Computed values

Task: estimate the r²SCAN result for an O atom (bonded to 2 In and 1 Zn; 3.29 Å from the defect) at interstitial H (charge -1; as H on metal; nearest metals In at 1.8 Å, In at 2.7 Å, Zn at 2.9 Å, In at 2.9 Å and Zn at 3.5 Å) in amorphous In-Zn oxide (In:Zn = 1:1) (remark: not checked against measurements; a learned potential made the glass; the structure isn't a minimum in HSE06; usually not the lowest form at this charge; without the cell's charged background, about 0.2 eV higher per unit of positive charge; with the core hole its sign may differ).
Answer: initial-state O 1s binding-energy shift (relative to its element's mean in the defect-free film) 0.09 eV and initial-state O 1s binding-energy shift (relative to the same atom without the defect) -0.04 eV

Task: estimate the r²SCAN result for an O atom (bonded to 1 In, 1 Ga and 2 Zn; 3.11 Å from the defect) at an O vacancy (charge +2; the missing O was bonded to 1 In, 1 Ga and 1 Zn; nearest metals In at 2.1 Å, Ga at 2.4 Å, Zn at 2.7 Å, Ga at 3.6 Å and Ga at 3.7 Å) in amorphous InGaZnO4 (cooled at 3 K/ps) (remark: not checked against measurements; a learned potential made the glass; includes a lasting rearrangement of the glass; without the cell's charged background, about 0.2 eV higher per unit of positive charge; with the core hole its sign may differ).
Answer: initial-state O 1s binding-energy shift (relative to its element's mean in the defect-free film) 0.47 eV and initial-state O 1s binding-energy shift (relative to the same atom without the defect) 0.00 eV

Task: estimate the r²SCAN result for an O atom (bonded to 2 In and 1 Ga; 3.10 Å from the defect) at an O vacancy holding one H (charge +1; as H on metal; the missing O was bonded to 3 In; nearest metals In at 2.2 Å, In at 2.5 Å, In at 2.6 Å, In at 2.8 Å and Ga at 3.0 Å) in non-crystalline In-Ga oxide of metal composition In:Ga = 3:1 (remark: not checked against measurements; a learned potential made the glass; without the cell's charged background, about 0.2 eV higher per unit of positive charge; with the core hole its sign may differ).
Answer: initial-state O 1s binding-energy shift (relative to its element's mean in the defect-free film) 0.18 eV and initial-state O 1s binding-energy shift (relative to the same atom without the defect) 0.19 eV

Task: estimate the r²SCAN result for an O atom (bonded to 1 Ga and 2 Zn; 3.01 Å from the defect) at interstitial H (charge -1; as H on metal; nearest metals Zn at 1.6 Å, In at 1.9 Å, In at 2.8 Å, Ga at 3.1 Å and In at 3.4 Å) in amorphous In-Ga-Zn oxide (In:Ga:Zn = 3:2:1) (remark: not checked against measurements; a learned potential made the glass; usually not the lowest form at this charge; includes a lasting rearrangement of the glass; without the cell's charged background, about 0.2 eV higher per unit of positive charge; with the core hole its sign may differ).
Answer: initial-state O 1s binding-energy shift (relative to its element's mean in the defect-free film) -0.20 eV and initial-state O 1s binding-energy shift (relative to the same atom without the defect) 0.07 eV

Q: What does r²SCAN give for an O atom (bonded to 1 In and 2 Ga; 2.47 Å from the defect) at an O vacancy holding one H (charge -1; as H on metal; the missing O was bonded to 2 In and 1 Ga; nearest metals In at 2.0 Å, Ga at 2.2 Å, In at 2.3 Å, In at 3.4 Å and Ga at 3.6 Å) in a-In–Ga–Zn–O with cation ratio In:Ga:Zn = 3:1:1 (remark: not checked against measurements; a learned potential made the glass; metals trap two of the electrons, and in HSE06 such forms are almost never as stable as charge +1; without the cell's charged background, about 0.2 eV higher per unit of positive charge; with the core hole its sign may differ)?
A: The initial-state O 1s binding-energy shift (relative to its element's mean in the defect-free film) is -0.34 eV and the initial-state O 1s binding-energy shift (relative to the same atom without the defect) is 0.00 eV.

Q: What does r²SCAN give for an O atom (bonded to 3 In; 2.03 Å from the defect) at interstitial H (charge -1; as a hydroxyl; nearest metals In at 2.5 Å, In at 2.5 Å, In at 2.6 Å, In at 2.9 Å and In at 2.9 Å) in non-crystalline In-Zn oxide of metal composition In:Zn = 5:1 (remark: not checked against measurements; a learned potential made the glass; the structure isn't a minimum in HSE06; it may ionize in a larger cell; metals trap two of the electrons, and in HSE06 such forms are almost never as stable as charge +1; includes a lasting rearrangement of the glass; without the cell's charged background, about 0.2 eV higher per unit of positive charge; with the core hole its sign may differ)?
A: The initial-state O 1s binding-energy shift (relative to its element's mean in the defect-free film) is 0.22 eV and the initial-state O 1s binding-energy shift (relative to the same atom without the defect) is 0.31 eV.

Q: What does r²SCAN give for an O atom (bonded to 2 Ga and 1 Zn; 3.53 Å from the defect) at interstitial H (charge +1; as a hydroxyl; nearest metals Zn at 2.3 Å, Ga at 2.4 Å, Zn at 2.5 Å, Ga at 2.7 Å and Ga at 3.2 Å) in non-crystalline Ga-Zn oxide of metal composition Ga:Zn = 2:1 (remark: not checked against measurements; a learned potential made the glass; includes a lasting rearrangement of the glass; without the cell's charged background, about 0.2 eV higher per unit of positive charge; with the core hole its sign may differ)?
A: The initial-state O 1s binding-energy shift (relative to its element's mean in the defect-free film) is 0.04 eV and the initial-state O 1s binding-energy shift (relative to the same atom without the defect) is 0.01 eV.

Task: estimate the r²SCAN result for an O atom (bonded to 2 Ga and 2 Zn; 3.89 Å from the defect) at interstitial H (charge +1; as a hydroxyl; nearest metals Zn at 2.3 Å, Zn at 2.4 Å, Zn at 2.4 Å, Ga at 2.6 Å and Zn at 3.1 Å) in non-crystalline Ga-Zn oxide of metal composition Ga:Zn = 1:5 (remark: not checked against measurements; a learned potential made the glass; includes a lasting rearrangement of the glass; without the cell's charged background, about 0.2 eV higher per unit of positive charge; with the core hole its sign may differ).
Answer: initial-state O 1s binding-energy shift (relative to its element's mean in the defect-free film) 0.66 eV and initial-state O 1s binding-energy shift (relative to the same atom without the defect) 0.08 eV

Task: estimate the r²SCAN result for an O atom (bonded to 4 Zn; 3.95 Å from the defect) at an O vacancy (charge +2; the missing O was bonded to 3 In and 1 Zn; nearest metals In at 2.0 Å, Zn at 2.3 Å, In at 2.4 Å, In at 2.7 Å and In at 3.5 Å) in non-crystalline In-Zn oxide of metal composition In:Zn = 1:3 (remark: not checked against measurements; a learned potential made the glass; includes a lasting rearrangement of the glass; without the cell's charged background, about 0.2 eV higher per unit of positive charge; with the core hole its sign may differ).
Answer: initial-state O 1s binding-energy shift (relative to its element's mean in the defect-free film) -0.29 eV and initial-state O 1s binding-energy shift (relative to the same atom without the defect) -0.05 eV

Task: estimate the r²SCAN result for an O atom (bonded to 2 Ga; 3.91 Å from the defect) at an O vacancy holding two H (charge +2; as one H on metal and a hydroxyl; the missing O was bonded to 3 Ga; nearest metals Ga at 1.8 Å, Ga at 2.1 Å, Ga at 2.1 Å, Ga at 3.1 Å and Ga at 3.6 Å) in non-crystalline In-Ga oxide of metal composition In:Ga = 1:5 (remark: not checked against measurements; a learned potential made the glass; without the cell's charged background, about 0.2 eV higher per unit of positive charge; with the core hole its sign may differ).
Answer: initial-state O 1s binding-energy shift (relative to its element's mean in the defect-free film) -0.36 eV and initial-state O 1s binding-energy shift (relative to the same atom without the defect) 0.04 eV

Task: estimate the r²SCAN result for an O atom (bonded to 1 Ga and 3 Zn; 3.49 Å from the defect) at interstitial H (charge -1; as a hydroxyl; nearest metals Zn at 2.5 Å, Ga at 2.5 Å, Zn at 2.5 Å, Ga at 2.7 Å and Zn at 3.0 Å) in a-In–Ga–Zn–O with cation ratio In:Ga:Zn = 1:3:6 (remark: not checked against measurements; a learned potential made the glass; metals trap two of the electrons, and in HSE06 such forms are almost never as stable as charge +1; includes a lasting rearrangement of the glass; without the cell's charged background, about 0.2 eV higher per unit of positive charge; with the core hole its sign may differ).
Answer: initial-state O 1s binding-energy shift (relative to its element's mean in the defect-free film) 0.15 eV and initial-state O 1s binding-energy shift (relative to the same atom without the defect) -0.24 eV

Q: What does r²SCAN give for an O atom (bonded to 3 In; 2.62 Å from the defect) at interstitial H (charge +1; as a hydroxyl; nearest metals Zn at 2.4 Å, In at 2.8 Å, In at 2.8 Å, In at 2.9 Å and In at 3.2 Å) in non-crystalline In-Zn oxide of metal composition In:Zn = 2:1 (remark: not checked against measurements; a learned potential made the glass; without the cell's charged background, about 0.2 eV higher per unit of positive charge; with the core hole its sign may differ)?
A: The initial-state O 1s binding-energy shift (relative to its element's mean in the defect-free film) is -0.27 eV and the initial-state O 1s binding-energy shift (relative to the same atom without the defect) is -0.09 eV.

Q: What does r²SCAN give for an O atom (bonded to 3 Ga; 2.92 Å from the defect) at interstitial H (charge -1; as a hydroxyl; nearest metals Ga at 2.5 Å, Ga at 2.5 Å, Ga at 2.5 Å, Zn at 2.6 Å and Ga at 3.2 Å) in non-crystalline Ga-Zn oxide of metal composition Ga:Zn = 5:1 (remark: not checked against measurements; a learned potential made the glass; metals trap two of the electrons; without the cell's charged background, about 0.2 eV higher per unit of positive charge; with the core hole its sign may differ)?
A: The initial-state O 1s binding-energy shift (relative to its element's mean in the defect-free film) is -0.26 eV and the initial-state O 1s binding-energy shift (relative to the same atom without the defect) is 0.22 eV.

Q: What does r²SCAN give for an O atom (bonded to 3 In; 3.30 Å from the defect) at interstitial H (charge +1; as a hydroxyl; nearest metals In at 2.4 Å, In at 2.6 Å, In at 2.7 Å, Ga at 2.8 Å and Ga at 2.8 Å) in amorphous In-Ga-Zn oxide (In:Ga:Zn = 4:1:1) (remark: not checked against measurements; a learned potential made the glass; includes a lasting rearrangement of the glass; without the cell's charged background, about 0.2 eV higher per unit of positive charge; with the core hole its sign may differ)?
A: The initial-state O 1s binding-energy shift (relative to its element's mean in the defect-free film) is -0.56 eV and the initial-state O 1s binding-energy shift (relative to the same atom without the defect) is -0.05 eV.

Q: What does r²SCAN give for an O atom (bonded to 2 Ga and 1 Zn; 2.93 Å from the defect) at an O vacancy holding one H (charge +1; as H on metal; the missing O was bonded to 1 Ga and 3 Zn; nearest metals Zn at 1.7 Å, Zn at 2.0 Å, Ga at 2.1 Å, Zn at 2.9 Å and Ga at 3.4 Å) in non-crystalline Ga-Zn oxide of metal composition Ga:Zn = 1:1 (remark: not checked against measurements; a learned potential made the glass; without the cell's charged background, about 0.2 eV higher per unit of positive charge; with the core hole its sign may differ)?
A: The initial-state O 1s binding-energy shift (relative to its element's mean in the defect-free film) is -0.19 eV and the initial-state O 1s binding-energy shift (relative to the same atom without the defect) is -0.06 eV.

Task: estimate the r²SCAN result for an O atom (bonded to 2 In, 1 Ga and 1 Zn; 2.46 Å from the defect) at an O vacancy with one H 3.0 Å away (charge -1; as H on metal; the missing O was bonded to 1 Ga and 2 Zn; the metals nearest to the vacant site are Ga at 1.6 Å, Zn at 1.7 Å, Zn at 2.0 Å, Zn at 3.0 Å and Zn at 3.2 Å) in amorphous In-Ga-Zn oxide (In:Ga:Zn = 5:1:3) (remark: not checked against measurements; a learned potential made the glass; it may ionize in a larger cell; metals trap two of the electrons, and in HSE06 such forms are almost never as stable as charge +1; without the cell's charged background, about 0.2 eV higher per unit of positive charge; with the core hole its sign may differ).
Answer: initial-state O 1s binding-energy shift (relative to its element's mean in the defect-free film) -0.02 eV and initial-state O 1s binding-energy shift (relative to the same atom without the defect) 0.01 eV

Q: What does r²SCAN give for an O atom (bonded to 1 Ga and 2 Zn; 3.57 Å from the defect) at an O vacancy holding one H (charge -1; as H on metal; the missing O was bonded to 1 In, 1 Ga and 1 Zn; nearest metals Zn at 2.2 Å, Ga at 2.2 Å, In at 2.5 Å, Ga at 2.8 Å and Zn at 3.1 Å) in a-In–Ga–Zn–O with cation ratio In:Ga:Zn = 1:4:1 (remark: not checked against measurements; a learned potential made the glass; it may ionize in a larger cell; metals trap two of the electrons, and in HSE06 such forms are almost never as stable as charge +1; without the cell's charged background, about 0.2 eV higher per unit of positive charge; with the core hole its sign may differ)?
A: The initial-state O 1s binding-energy shift (relative to its element's mean in the defect-free film) is -0.38 eV and the initial-state O 1s binding-energy shift (relative to the same atom without the defect) is -0.01 eV.

Task: estimate the r²SCAN result for an O atom (bonded to 3 Ga; 2.75 Å from the defect) at an O vacancy holding two H (charge +2; as one H on metal and a hydroxyl; the missing O was bonded to 3 Ga; nearest metals Ga at 1.8 Å, Ga at 1.9 Å, Ga at 2.3 Å, Ga at 3.0 Å and Ga at 3.7 Å) in amorphous Ga2O3 (remark: not checked against measurements; a learned potential made the glass; without the cell's charged background, about 0.2 eV higher per unit of positive charge; with the core hole its sign may differ).
Answer: initial-state O 1s binding-energy shift (relative to its element's mean in the defect-free film) 0.28 eV and initial-state O 1s binding-energy shift (relative to the same atom without the defect) 0.21 eV

Q: What does r²SCAN give for an O atom (bonded to 1 In and 2 Zn; to 1 In and 3 Zn without the defect; 3.08 Å from the defect) at an O vacancy (charge 0; the missing O was bonded to 2 In and 2 Zn; nearest metals In at 1.3 Å, Zn at 2.1 Å, In at 2.4 Å, Zn at 3.1 Å and Zn at 3.1 Å) in a-In–Ga–Zn–O with cation ratio In:Ga:Zn = 2:1:3 (remark: not checked against measurements; a learned potential made the glass; with the core hole its sign may differ)?
A: The initial-state O 1s binding-energy shift (relative to its element's mean in the defect-free film) is -0.27 eV and the initial-state O 1s binding-energy shift (relative to the same atom without the defect) is -0.12 eV.

Task: estimate the r²SCAN result for an O atom (bonded to 2 In and 1 Ga; 3.99 Å from the defect) at an O vacancy holding one H (charge -1; as H on metal; the missing O was bonded to 1 In, 2 Ga and 1 Zn; nearest metals Ga at 1.6 Å, Ga at 1.8 Å, Zn at 2.5 Å, In at 2.8 Å and Ga at 3.3 Å) in amorphous In-Ga-Zn oxide (In:Ga:Zn = 2:3:1) (remark: not checked against measurements; a learned potential made the glass; metals trap two of the electrons, and in HSE06 such forms are almost never as stable as charge +1; without the cell's charged background, about 0.2 eV higher per unit of positive charge; with the core hole its sign may differ).
Answer: initial-state O 1s binding-energy shift (relative to its element's mean in the defect-free film) 0.09 eV and initial-state O 1s binding-energy shift (relative to the same atom without the defect) 0.00 eV

Q: What does r²SCAN give for an O atom (bonded to 3 In and 1 Ga; 3.49 Å from the defect) at interstitial H (charge -1; as a hydroxyl; nearest metals Ga at 2.4 Å, In at 2.5 Å, In at 2.7 Å, In at 2.7 Å and In at 2.8 Å) in non-crystalline In-Ga oxide of metal composition In:Ga = 2:1 (remark: not checked against measurements; a learned potential made the glass; metals trap two of the electrons, and in HSE06 such forms are almost never as stable as charge +1; without the cell's charged background, about 0.2 eV higher per unit of positive charge; with the core hole its sign may differ)?
A: The initial-state O 1s binding-energy shift (relative to its element's mean in the defect-free film) is 0.16 eV and the initial-state O 1s binding-energy shift (relative to the same atom without the defect) is -0.18 eV.

Q: What does r²SCAN give for an O atom (bonded to 2 In and 1 Ga; to 2 In and 2 Ga without the defect; 3.98 Å from the defect) at interstitial H (charge -1; as a hydroxyl; nearest metals Ga at 2.4 Å, Ga at 2.5 Å, Ga at 2.6 Å, Ga at 2.6 Å and In at 2.8 Å) in non-crystalline In-Ga oxide of metal composition In:Ga = 1:2 (remark: not checked against measurements; a learned potential made the glass; metals trap two of the electrons, and in HSE06 such forms are almost never as stable as charge +1; includes a lasting rearrangement of the glass; without the cell's charged background, about 0.2 eV higher per unit of positive charge; with the core hole its sign may differ)?
A: The initial-state O 1s binding-energy shift (relative to its element's mean in the defect-free film) is -0.12 eV and the initial-state O 1s binding-energy shift (relative to the same atom without the defect) is -0.36 eV.

Q: What does r²SCAN give for an O atom (bonded to 2 In and 2 Zn; 2.72 Å from the defect) at an O vacancy with one H 3.9 Å away (charge -1; as H on metal; the missing O was bonded to 1 In and 3 Zn; the metals nearest to the vacant site are In at 1.7 Å, Zn at 1.8 Å, In at 2.4 Å, In at 2.5 Å and Zn at 3.2 Å) in amorphous In-Zn oxide (In:Zn = 1:2) (remark: not checked against measurements; a learned potential made the glass; it may ionize in a larger cell; metals trap two of the electrons, and in HSE06 such forms are almost never as stable as charge +1; includes a lasting rearrangement of the glass; without the cell's charged background, about 0.2 eV higher per unit of positive charge; with the core hole its sign may differ)?
A: The initial-state O 1s binding-energy shift (relative to its element's mean in the defect-free film) is 0.37 eV and the initial-state O 1s binding-energy shift (relative to the same atom without the defect) is 0.43 eV.

Task: estimate the r²SCAN result for an O atom (bonded to 3 In; 3.16 Å from the defect) at an O vacancy with one H 2.2 Å away (charge -1; as H on metal; the missing O was bonded to 3 In and 1 Ga; the metals nearest to the vacant site are Ga at 1.6 Å, In at 2.2 Å, In at 2.5 Å, In at 2.5 Å and Ga at 3.4 Å) in a-In–Ga–Zn–O with cation ratio In:Ga:Zn = 2:1:2 (remark: not checked against measurements; a learned potential made the glass; it may ionize in a larger cell; metals trap two of the electrons, and in HSE06 such forms are almost never as stable as charge +1; without the cell's charged background, about 0.2 eV higher per unit of positive charge; with the core hole its sign may differ).
Answer: initial-state O 1s binding-energy shift (relative to its element's mean in the defect-free film) -0.32 eV and initial-state O 1s binding-energy shift (relative to the same atom without the defect) 0.14 eV